Computed values

r2SCAN run on ScPt₃Al₂ (P6₃/mmc), neutral scandium on the aluminum site (ScAl), 48-atom cell finished: N(E) within ~0.4 eV of EF = 0.268 states/eV per atom
HSE06 run on Zr5TiN6 (P-6) finished: computed band-gap energy = 0.00 eV
PBEsol run on Cu₃AlTe₄ (P4̄3m), substitutional tin on the aluminum site (SnAl), 1 in 4 (remark: doubtful) finished: substitution energy = 1.10 eV
PBEsol run on Ca₃MnGa₃Ge₂ (P6̄2m) finished: incompressibility = 62 GPa
r2SCAN run on L12 Fe₃Ge, substitutional tin on the iron site (SnFe), 16.7% Sn finished: N(E) within ~0.4 eV of EF = 0.686 states/eV per atom, spin polarisation in the vicinity of the Fermi level = -47.74 %, net spin magnetization integrated over the cell = 12.24 Bohr magnetons, largest on-site spin moment = 2.887 Bohr magnetons
r2SCAN+SOC run on Pd₂In₃ (P3̄m1), substitutional cadmium on the indium site (CdIn) (6-fold site), 1 in 18 (remark: doubtful: it includes the strain energy of another functional's geometry) finished: substitution energy = 0.22 eV
optPBE-vdW run on YbZnSn (P63mc), (10-10) surface, 11.9 Å film (remark: doubtful) finished: N(E) within ~0.2 eV of EF = 0.465 states/eV per atom
HSE06 run on Ca₄Bi₂AsPO₁₂ (Cm) (remark: doubtful: it includes the strain energy of another functional's geometry) finished: mixing enthalpy with respect to Cmc21 Ca₂BiAsO₆ and Cmc21 Ca₂BiPO₆ = 0.727 meV per atom
HSE06 run on FeCo₃Pd₃ (Imm2) finished: computed band-gap energy = 0.00 eV
PET-OMat-S (machine-learned potential) run on PdNi3Au3In3 (P3m1), neutral Ni vacancy (next to 5 Au, 3 In and 3 Ni), 30-atom cell, from the pure elements finished: energy of formation = 0.34 eV
WC run on Sr2CuO3 (Immm) finished: N(E) within ~0.4 eV of EF = 0.123 states/eV per atom
r2SCAN+rVV10 run on Ag₂CrGaF₈ (Cmmm), (010) facet, 11.4 Å film (remark: doubtful: it includes the strain energy of another functional's geometry) finished: surface energy σ = 0.22 J/m2
HISS run on AcSCl (F4̄3m), (110) facet, 7.4 Å film finished: computed minimum direct band gap = 4.342 eV
HSE06 run on OsBiSe (P2₁/c), (010) facet, 6.4 Å film finished: computed minimum direct band gap = 0.681 eV
r2SCAN+rVV10 run on MgZrAl (P-62m), (10-10) surface, 20.4 Å film finished: E_vac − EF = 3.94 eV
r2SCAN+SOC run on Ba₂As (Fm3̄m), (110) facet, 16.4 Å film finished: E_vac − EF = 2.41 eV